Calculated properties

compound; symmetry; case; functional; remark; isotropic hyperfine constant a(²⁵Mg) [MHz]; axial component b of the ²⁵Mg hyperfine tensor (A∥ = A_iso + 2b) [MHz]
theta-Al₂O₃; -; aluminum-site magnesium complexed with aluminum-site silicon (MgAl–SiAl), charge -1, spin 1/2, on the Al site with 4 O at a mean 1.77 Å and the Al site with 6 O at a mean 1.93 Å, about C1 symmetry, nucleus: Mg with 6 O at 2.00 to 2.13 Å, part of the defect, 3.36 Å from the atom with the most spin; DD-PBE0 on HSE06 geometries; "this charge is never the stable one; the isotropic part lacks core polarization"; -0.05; -0.05
cubic MgO; Fm3̄m; magnesium-site mercury (HgMg), charge +1, spin 1/2, about D4h symmetry, nucleus: Mg with 6 O at 1.99 to 2.12 Å, 4.28 Å from the atom with the most spin, mean of 2 alike; HSE06; the isotropic part lacks core polarization; 0.53; 0.02
4H-SiC; P63mc; As on Si's site next to Mg on Si's site, 4H polytype, charge 0, spin 1/2, on the quasi-cubic site of Si and the quasi-cubic site of Si, about C1 symmetry, nucleus: Mg with 4 C at 2.06 to 2.17 Å, part of the defect, 2.17 Å from the atom with the most spin; PBEsol on HSE06 geometries; the isotropic part lacks core polarization; 2.04; -2.69
rutile TiO₂; P4₂/mnm; titanium-site magnesium complexed with hydrogen in an interstitial position (Mg_Ti–Hᵢ), charge 0, spin 1/2, about C1 symmetry, nucleus: Mg with 6 O at 2.02 to 2.09 Å, part of the defect, 2.09 Å from the atom with the most spin; r²SCAN on HSE06 geometries; "this charge is never the stable one; the isotropic part lacks core polarization"; 2.02; -0.22